Relaxed structures from a DFT study of AlMe2(OiPr) adsorbed on bare hexagonal La2O3(0001)

They can include metastable forms and reference structures, such as a clean host or a free molecule. Learned potentials proposed many of the starting structures, and made any amorphous part.

A slab (AlC5H13La36O55), relaxed in r2SCAN+rVV10 with the first 45 atoms held:
110
Lattice="11.7859 0 0 -5.893 10.2069 0 0 0 34" pbc="T T F"
O 1.963 1.134 5
O 5.891 1.134 5
O 9.82 1.134 5
O -0.001 4.536 5
O 3.927 4.536 5
O 7.856 4.536 5
O -1.966 7.938 5
O 1.963 7.938 5
O 5.891 7.938 5
La -0.001 2.267 5.603
La 3.928 2.267 5.603
La 7.856 2.267 5.603
La -1.965 5.67 5.603
La 1.963 5.67 5.603
La 5.892 5.67 5.603
La -3.93 9.072 5.603
La -0.001 9.072 5.603
La 3.928 9.072 5.603
O 3.926 0 7.106
O 7.855 0 7.106
O 11.784 0 7.106
O 1.962 3.402 7.106
O 5.891 3.402 7.106
O 9.819 3.402 7.106
O -0.002 6.805 7.106
O 3.926 6.805 7.106
O 7.855 6.805 7.106
La 1.96 1.131 8.585
La 5.888 1.131 8.585
La 9.817 1.131 8.585
La -0.005 4.533 8.585
La 3.924 4.533 8.585
La 7.853 4.533 8.585
La -1.969 7.936 8.585
La 1.96 7.936 8.585
La 5.888 7.936 8.585
O -0.004 2.265 9.241
O 3.924 2.265 9.241
O 7.853 2.265 9.241
O -1.968 5.668 9.241
O 1.96 5.668 9.241
O 5.889 5.668 9.241
O -3.933 9.07 9.241
O -0.004 9.07 9.241
O 3.924 9.07 9.241
O 1.966 1.127 11.031
O 5.888 1.13 11.04
O 9.81 1.13 11.016
O -0.004 4.541 11.02
O 3.913 4.52 11.031
O 7.863 4.528 11
O -1.97 7.938 11.038
O 1.957 7.936 11.04
O 5.893 7.952 11.031
La -0.008 2.265 11.704
La 3.918 2.261 11.693
La 7.861 2.28 11.675
La -1.977 5.657 11.678
La 1.959 5.659 11.677
La 5.897 5.663 11.676
La -3.933 9.076 11.695
La -0.01 9.071 11.673
La 3.931 9.078 11.677
O 5.925 3.446 13.131
O 7.827 6.749 13.128
O 7.875 0.007 13.184
O 11.732 0.052 13.178
O -1.957 3.399 13.155
O 1.903 3.397 13.187
O -0.005 6.783 13.185
O 3.956 6.78 13.152
O -1.949 10.193 13.159
La 5.91 1.119 14.626
La 3.941 4.551 14.646
La -1.955 7.94 14.639
La 1.957 7.935 14.649
La 5.877 7.91 14.64
La 2.02 1.109 14.744
La 9.748 1.075 14.676
La 7.844 4.538 14.659
La -0.003 4.626 14.674
O 3.985 2.277 15.172
O 7.838 2.266 15.247
O -1.985 5.692 15.241
O 1.985 5.691 15.241
O -3.933 9.027 15.159
O 3.914 9.03 15.245
O 5.888 5.666 15.29
O 0.002 9.069 15.259
O -0.073 2.303 15.377
O 1.602 1.458 17.22
Al 0.016 2.287 17.165
H 3.967 0.161 17.301
H 10.25 0.163 17.49
H 0.908 4.778 17.465
H 9.306 1.652 17.645
H -0.859 4.732 17.577
C 10.288 1.2 17.846
H 3.928 2.637 17.784
C 0.058 4.171 17.803
H -3.25 9.339 17.876
C -2.622 10.194 18.13
C 2.422 1.226 18.361
C 3.281 2.449 18.645
H 2.658 3.329 18.813
H 10.344 1.128 18.939
H 0.124 4.171 18.898
H -2.03 9.955 19.015
H 1.767 1.038 19.226
H 3.904 2.293 19.528

A slab (AlC5H13La36O55), relaxed in r2SCAN+rVV10 with the first 45 atoms held:
110
Lattice="11.7859 0 0 -5.893 10.2069 0 0 0 34" pbc="T T F"
O 1.963 1.134 5
O 5.891 1.134 5
O 9.82 1.134 5
O -0.001 4.536 5
O 3.927 4.536 5
O 7.856 4.536 5
O -1.966 7.938 5
O 1.963 7.938 5
O 5.891 7.938 5
La -0.001 2.267 5.603
La 3.928 2.267 5.603
La 7.856 2.267 5.603
La -1.965 5.67 5.603
La 1.963 5.67 5.603
La 5.892 5.67 5.603
La -3.93 9.072 5.603
La -0.001 9.072 5.603
La 3.928 9.072 5.603
O 3.926 0 7.106
O 7.855 0 7.106
O 11.784 0 7.106
O 1.962 3.402 7.106
O 5.891 3.402 7.106
O 9.819 3.402 7.106
O -0.002 6.805 7.106
O 3.926 6.805 7.106
O 7.855 6.805 7.106
La 1.96 1.131 8.585
La 5.888 1.131 8.585
La 9.817 1.131 8.585
La -0.005 4.533 8.585
La 3.924 4.533 8.585
La 7.853 4.533 8.585
La -1.969 7.936 8.585
La 1.96 7.936 8.585
La 5.888 7.936 8.585
O -0.004 2.265 9.241
O 3.924 2.265 9.241
O 7.853 2.265 9.241
O -1.968 5.668 9.241
O 1.96 5.668 9.241
O 5.889 5.668 9.241
O -3.933 9.07 9.241
O -0.004 9.07 9.241
O 3.924 9.07 9.241
O 1.966 1.128 11.033
O 5.887 1.13 11.038
O 9.812 1.127 11.02
O -0.005 4.54 11.02
O 3.914 4.521 11.028
O 7.862 4.529 11.004
O -1.968 7.937 11.036
O 1.958 7.937 11.039
O 5.893 7.952 11.027
La -0.009 2.268 11.701
La 3.921 2.264 11.689
La 7.86 2.278 11.678
La -1.976 5.656 11.678
La 1.96 5.659 11.678
La 5.894 5.665 11.678
La -3.933 9.073 11.689
La -0.008 9.072 11.673
La 3.932 9.074 11.679
O 5.917 3.443 13.132
O 3.957 6.781 13.146
O 7.827 6.762 13.133
O 7.87 0.005 13.186
O 11.752 0.044 13.183
O 1.904 3.403 13.182
O 9.823 3.395 13.15
O 0 6.783 13.184
O -1.95 10.19 13.163
La 5.898 1.118 14.638
La 3.943 4.548 14.647
La -1.955 7.937 14.64
La 2.012 1.103 14.713
La 9.744 1.079 14.68
La 7.846 4.537 14.659
La 0.004 4.625 14.679
La 1.957 7.938 14.65
La 5.888 7.915 14.65
O 3.975 2.279 15.185
O 7.832 2.267 15.246
O -1.982 5.686 15.242
O 1.989 5.693 15.241
O -3.92 9.023 15.195
O 3.917 9.032 15.239
O 5.891 5.666 15.288
O 0 9.068 15.269
O -0.079 2.309 15.372
O 1.586 1.377 17.151
Al 0.03 2.255 17.163
H 10.225 0.159 17.497
H 1.021 4.692 17.503
H 3.251 0.287 17.566
H 9.292 1.661 17.587
H -0.748 4.731 17.586
C 10.264 1.206 17.825
C 0.138 4.125 17.824
H 3.729 2.672 17.974
C 2.515 0.904 18.109
H -4.608 9.419 18.627
C 3.248 2.072 18.748
H 10.292 1.165 18.919
H 0.182 4.117 18.919
C 1.817 0.021 19.129
H 2.545 2.705 19.295
H 4.012 1.721 19.445
H 1.093 0.606 19.703
H -3.358 9.795 19.828

A slab (AlC5H13La36O55), relaxed in r2SCAN+rVV10 with the first 45 atoms held:
110
Lattice="11.7859 0 0 -5.893 10.2069 0 0 0 34" pbc="T T F"
O 1.963 1.134 5
O 5.891 1.134 5
O 9.82 1.134 5
O -0.001 4.536 5
O 3.927 4.536 5
O 7.856 4.536 5
O -1.966 7.938 5
O 1.963 7.938 5
O 5.891 7.938 5
La -0.001 2.267 5.603
La 3.928 2.267 5.603
La 7.856 2.267 5.603
La -1.965 5.67 5.603
La 1.963 5.67 5.603
La 5.892 5.67 5.603
La -3.93 9.072 5.603
La -0.001 9.072 5.603
La 3.928 9.072 5.603
O 3.926 0 7.106
O 7.855 0 7.106
O 11.784 0 7.106
O 1.962 3.402 7.106
O 5.891 3.402 7.106
O 9.819 3.402 7.106
O -0.002 6.805 7.106
O 3.926 6.805 7.106
O 7.855 6.805 7.106
La 1.96 1.131 8.585
La 5.888 1.131 8.585
La 9.817 1.131 8.585
La -0.005 4.533 8.585
La 3.924 4.533 8.585
La 7.853 4.533 8.585
La -1.969 7.936 8.585
La 1.96 7.936 8.585
La 5.888 7.936 8.585
O -0.004 2.265 9.241
O 3.924 2.265 9.241
O 7.853 2.265 9.241
O -1.968 5.668 9.241
O 1.96 5.668 9.241
O 5.889 5.668 9.241
O -3.933 9.07 9.241
O -0.004 9.07 9.241
O 3.924 9.07 9.241
O 1.962 1.129 11.035
O 5.887 1.135 11.041
O 9.82 1.147 11.029
O 0.005 4.534 11.031
O 3.918 4.532 11.042
O 7.849 4.527 11.021
O -1.974 7.943 11.014
O 1.951 7.921 11.033
O 5.901 7.934 11.002
La -0.003 2.272 11.689
La 3.918 2.266 11.674
La 7.86 2.269 11.678
La -1.97 5.672 11.703
La 1.954 5.665 11.697
La 5.895 5.681 11.677
La -3.939 9.058 11.677
La -0.009 9.059 11.677
La 3.933 9.066 11.676
O 3.977 6.853 13.125
O 1.989 10.178 13.149
O 5.864 10.171 13.135
O -1.982 3.447 13.189
O 1.966 3.37 13.162
O 5.904 3.417 13.187
O -0.085 6.826 13.173
O 7.858 6.784 13.157
O -1.962 10.179 13.181
La 1.971 1.124 14.634
La 5.886 1.131 14.646
La 9.819 1.11 14.648
La 3.937 4.518 14.636
La 1.975 7.965 14.637
La 0.046 4.492 14.738
La 7.778 4.485 14.674
La 5.878 7.934 14.659
La -1.955 8.023 14.681
O 2.004 5.692 15.126
O 0.008 2.212 15.214
O 7.846 2.23 15.228
O -3.947 9.083 15.235
O 3.928 2.26 15.255
O 5.864 5.666 15.256
O 0.023 9.099 15.252
O 3.927 9.069 15.289
O -2.029 5.705 15.381
H 1.813 3.271 17.096
O -0.413 4.736 17.218
Al -1.959 5.641 17.171
H 8.218 3.55 17.481
H -0.964 8.074 17.512
H 7.293 5.057 17.557
H -2.732 8.124 17.57
C 8.259 4.597 17.809
C -1.854 7.514 17.826
H 2.156 4.807 17.913
C 1.665 3.836 18.021
C 0.184 4.032 18.299
H -0.292 3.042 18.366
H 2.145 3.28 18.829
H 8.267 4.557 18.904
H -1.824 7.513 18.922
C -0.035 4.776 19.607
H 0.419 5.768 19.554
H -1.101 4.894 19.817
H 0.41 4.233 20.442

A slab (AlC5H13La36O55), relaxed in r2SCAN+rVV10 with the first 45 atoms held:
110
Lattice="11.7859 0 0 -5.893 10.2069 0 0 0 34" pbc="T T F"
O 1.963 1.134 5
O 5.891 1.134 5
O 9.82 1.134 5
O -0.001 4.536 5
O 3.927 4.536 5
O 7.856 4.536 5
O -1.966 7.938 5
O 1.963 7.938 5
O 5.891 7.938 5
La -0.001 2.267 5.603
La 3.928 2.267 5.603
La 7.856 2.267 5.603
La -1.965 5.67 5.603
La 1.963 5.67 5.603
La 5.892 5.67 5.603
La -3.93 9.072 5.603
La -0.001 9.072 5.603
La 3.928 9.072 5.603
O 3.926 0 7.106
O 7.855 0 7.106
O 11.784 0 7.106
O 1.962 3.402 7.106
O 5.891 3.402 7.106
O 9.819 3.402 7.106
O -0.002 6.805 7.106
O 3.926 6.805 7.106
O 7.855 6.805 7.106
La 1.96 1.131 8.585
La 5.888 1.131 8.585
La 9.817 1.131 8.585
La -0.005 4.533 8.585
La 3.924 4.533 8.585
La 7.853 4.533 8.585
La -1.969 7.936 8.585
La 1.96 7.936 8.585
La 5.888 7.936 8.585
O -0.004 2.265 9.241
O 3.924 2.265 9.241
O 7.853 2.265 9.241
O -1.968 5.668 9.241
O 1.96 5.668 9.241
O 5.889 5.668 9.241
O -3.933 9.07 9.241
O -0.004 9.07 9.241
O 3.924 9.07 9.241
O 1.954 1.127 11.032
O 5.896 1.129 11.015
O 9.818 1.13 11.04
O 0.007 4.52 11.03
O 3.924 4.541 11.02
O 7.843 4.529 11
O 1.963 7.936 11.04
O 5.889 7.938 11.038
O -1.973 7.952 11.031
La 0.002 2.261 11.693
La 3.928 2.265 11.704
La 7.845 2.28 11.675
La -1.977 5.663 11.676
La 1.96 5.658 11.677
La 5.897 5.656 11.678
La -3.932 9.076 11.695
La -0.012 9.078 11.677
La 3.93 9.071 11.672
O 9.778 3.447 13.131
O 7.881 6.752 13.127
O 7.832 0.008 13.185
O 3.973 0.051 13.176
O 2.018 3.399 13.187
O 5.88 3.397 13.152
O -0.035 6.778 13.152
O 3.922 6.783 13.186
O 5.87 10.191 13.161
La 9.795 1.119 14.625
La -0.02 4.553 14.646
La -1.958 7.91 14.641
La 1.964 7.934 14.649
La 5.875 7.941 14.639
La 1.9 1.11 14.744
La 5.959 1.075 14.677
La 7.862 4.537 14.659
La 3.922 4.627 14.674
O -0.066 2.279 15.169
O 7.868 2.267 15.249
O 1.936 5.691 15.244
O 5.905 5.693 15.237
O -3.932 9.027 15.162
O 0.007 9.03 15.242
O -1.968 5.666 15.291
O 3.918 9.069 15.261
O 3.993 2.303 15.374
O 2.318 1.465 17.219
Al 3.906 2.289 17.163
H -0.047 0.175 17.295
H 5.45 0.16 17.491
H 3.023 4.784 17.465
H 6.402 1.644 17.645
H 4.79 4.731 17.581
C 5.417 1.198 17.844
H -0.005 2.654 17.777
C 3.871 4.172 17.802
H -4.625 9.35 17.887
C 0.642 0.003 18.13
C 1.496 1.239 18.359
C 0.642 2.467 18.638
H 1.268 3.345 18.802
H 5.357 1.13 18.936
H 3.801 4.167 18.896
H 5.936 9.979 19.013
H 2.148 1.05 19.227
H 0.019 2.317 19.523

The free adsorbate (AlC5H13O), relaxed in r2SCAN+rVV10:
20
AlC5H13O
Al -1.368 0.261 -0.129
C -3.033 -0.646 -0.547
H -3.853 -0.287 0.083
H -2.962 -1.727 -0.417
H -3.343 -0.455 -1.579
C -1.179 2.202 -0.194
H -2.082 2.688 -0.57
H -0.346 2.515 -0.829
H -0.978 2.617 0.798
C 1.917 0.606 0.51
C 1.272 -0.762 0.674
C 1.986 -1.819 -0.152
O -0.091 -0.75 0.318
H 2.964 0.58 0.818
H 1.402 1.358 1.11
H 1.879 0.917 -0.538
H 1.333 -1.05 1.733
H 1.498 -2.786 -0.03
H 1.954 -1.55 -1.211
H 3.031 -1.912 0.149
